SCAN+rVV10 predicts that a 2D slab of scandium(III) selenide (Sc2Se3) (P-3m1, trigonal) (1L) has a CBM depth below vacuum of 4.85 eV. CAM-B3LYP predicts that MgCdSTe (Pmm2, orthorhombic) has a computed largest energy gap near the Fermi level of 4.565 eV and a computed ε(lowest unoccupied) − ε(highest occupied) of 4.565 eV.